* MgPt5Si (P4/mmm): DFT (r2SCAN) CIELAB lightness L* 81, colour parameter a* -2, yellowness (b*) -3, CIELAB chroma C* 3
* NdCdGa (P-62m): DFT (r2SCAN) CIELAB lightness L* 81, colour parameter a* -3, yellowness (b*) 0.00, CIELAB chroma C* 3
* CuPdSe (C2/m): DFT (r2SCAN) CIELAB lightness L* 74, colour parameter a* -1, yellowness (b*) 7, CIELAB chroma C* 7
* Ti2Pd8Ge (Immm): DFT (r2SCAN) CIELAB lightness L* 81, colour parameter a* -2, yellowness (b*) -1, CIELAB chroma C* 2
* MoPt6Ga (P4/mmm): DFT (r2SCAN) CIELAB lightness L* 83, colour parameter a* -1, yellowness (b*) -1, CIELAB chroma C* 1
* La2IrS (R-3m): r²SCAN+rVV10 CIELAB lightness L* 67, colour parameter a* 1, yellowness (b*) -3, CIELAB chroma C* 3
* Mg3Pd2Al7 (R-3m): DFT (r2SCAN) CIELAB lightness L* 88, colour parameter a* 0.00, yellowness (b*) -1, CIELAB chroma C* 1
* Nb4SnC2Te (P-6m2): DFT (r2SCAN) CIELAB lightness L* 78, colour parameter a* 4, yellowness (b*) 5, CIELAB chroma C* 6
* Ti2CrPd (P4/mmm): DFT (r2SCAN) CIELAB lightness L* 77, colour parameter a* 2, yellowness (b*) -1, CIELAB chroma C* 3
* Hf2ZrSn (Cmcm): DFT (r2SCAN) CIELAB lightness L* 76, colour parameter a* 2, yellowness (b*) 1, CIELAB chroma C* 2
* hcp Tl: DFT (r2SCAN) CIELAB lightness L* 91, colour parameter a* 1, yellowness (b*) -3, CIELAB chroma C* 3
* Nb2Co6B (Fm-3m): DFT (r2SCAN) CIELAB lightness L* 84, colour parameter a* -1, yellowness (b*) -3, CIELAB chroma C* 3
* Zr2GeSiSe2 (P-4m2): DFT (r2SCAN) CIELAB lightness L* 72, colour parameter a* -2, yellowness (b*) 0.00, CIELAB chroma C* 2
* DyRhZn (Pnma): DFT (r2SCAN) CIELAB lightness L* 79, colour parameter a* 0.00, yellowness (b*) 1, CIELAB chroma C* 1
* PtCuAl4 (P4/mmm): DFT (r2SCAN) CIELAB lightness L* 85, colour parameter a* 4, yellowness (b*) 38, CIELAB chroma C* 39
* Ca3Pd4As4 (Pmmm): DFT (r2SCAN) CIELAB lightness L* 68, colour parameter a* -1, yellowness (b*) 0.00, CIELAB chroma C* 1